Simulation summary

[DFT-LDA] Ba3PtAu2As3 (space group R32) (remark: doubtful: it includes the strain energy of another functional's geometry): mixing enthalpy with respect to P-6m2 BaAuAs and P-6m2 BaPtAs = -11.93 meV atom⁻¹
[OFR2] Ba3Pt2AuAs3 (space group R32) (remark: doubtful): mixing enthalpy with respect to P-6m2 BaAuAs and P-6m2 BaPtAs = -6.079 meV atom⁻¹